Calculated properties

crystal; symmetry; system; lab value; method; remark; calculated band gap [eV]
rhombohedral Ni₃Fe intermetallic; R3̄m, No. 166; (112̄0) facet, 7.4 Å thick; -; PBEsol; -; 0.00
tetragonal Mg₄CoIr₃Sn₄ intermetallic; I4̄2m, No. 121; -; -; PBEsol; -; 0.00
cubic Ti₂Os₃RuSi₂ (titanium osmium ruthenium silicide); Pn3̄m, No. 224; -; -; HSE06; -; 0.75
Mg₃La₃PdIn₂ intermetallic; -; film with its surfaces parallel to the (101̄0) planes, roughly 13 angstroms thick, using the ordered phase's crystallographic axes, outermost indium atoms replaced by gallium; -; HSE06; -; 0.00
Ti2GaGe3; Amm2; (110) surface, 7.7 Å film; -; r²SCAN+SOC; -; 0.00
monoclinic FeCr₂Se₄ (iron chromium selenide); C2/m, No. 12; (010) facet, 7.2 Å thick; -; HSE12; doubtful; 0.60
orthorhombic MgCd₂SSe₂; Cmc2₁, No. 36; (010) facet, 7.3 Å thick; -; r²SCAN; -; 2.34
LiSrZnF6; P312; (11-20) surface, 7.7 Å film; -; r²SCAN; -; 0.00
tetragonal BaInAlTe₄ (barium indium aluminum telluride); P4/nbm, No. 125; (100) facet, 12.8 Å thick; -; HISS+SOC; -; 2.05
Sn5Se4; P21/c; (010) surface, 8.5 Å film; -; HSE06; -; 0.00
orthorhombic MnPt₂Zn₈ intermetallic; Immm, No. 71; -; -; HSE06; not the ground state; 0.00
trigonal Ca₃SeTe₂; P3̄m1, No. 164; -; -; evGW0@PBEsol; -; 2.87
tetragonal LaZnSi (lanthanum zinc silicide); I4₁md, No. 109; -; -; r²SCAN; -; 0.00
monoclinic Y₆AsSb₅; C2/m, No. 12; (010) facet, 6.4 Å thick; -; PBEsol; -; 0.00
orthorhombic Cu₂HgSnTe₄ (copper mercury tin telluride); Fmm2, No. 42; -; -; HSE06; -; 0.37
V7Cr; I4/mmm; (100) surface, 4.2 Å film; -; vdW-DF-C09; -; 0.00
orthorhombic DyNiIn₂ intermetallic; Cmcm, No. 63; -; -; PBEsol+U; -; 0.00
tetragonal VGeO₄; I4₁md, No. 109; -; -; mBEEF; -; 0.84
monoclinic InGa₄AlSb₆ (indium gallium aluminum antimonide); Cm, No. 8; -; -; HSE06; -; 0.84
B19 TiAu; -; -; -; HSE06; -; 0.00
MoNi2; Cmcm; (001) surface, 6.2 Å film; -; PBEsol; -; 0.00
trigonal HgSnS (mercury tin sulfide); P3m1, No. 156; -; -; HSE06; -; 0.39
orthorhombic BaCu₂Ga₅ intermetallic; Immm, No. 71; -; -; r²SCAN+SOC; -; 0.00
monoclinic TaMo₂S₆ (tantalum molybdenum sulfide); Cm, No. 8; -; -; HISS; -; 0.00
cubic Cs₂HfBr₆; -; (111) facet, 6.2 Å thick; -; HSE12s; -; 4.75
GdCu2In; -; (110) film, about 9 Å thick, with Hf for the outermost Gd; -; PBEsol; -; 0.00
BaCoSi2; -; (100) film, about 10 Å thick (on the ordered crystal's own axes), with La for the outermost Ba; -; HSE06; -; 0.00
YPd₂Sb (yttrium palladium antimonide); -; film with its surfaces parallel to the (112̄0) planes, ~11 Å thick, indexed on the ordered crystal's axes; -; HSE06; -; 0.00
CsCl-type CsH; Pm-3m; (110) surface, 15.8 Å film; CsH (Fm-3m): band gap 4.4 eV (at zero pressure); HSE06; doubtful: the cell, or its vacuum, may be too small for this result; 2.80
rhombohedral Ba₂PtAl intermetallic; R3m, No. 160; -; -; HSE06; -; 0.00
monoclinic Hf₂TiS₂Se₄; C2/m, No. 12; 2D sheet, 1L; -; r²SCAN+D3(BJ); -; 0.46
orthorhombic TiTaAl₄ intermetallic; Cmcm, No. 63; (010) facet, 6.1 Å thick; -; HSE06; -; 0.00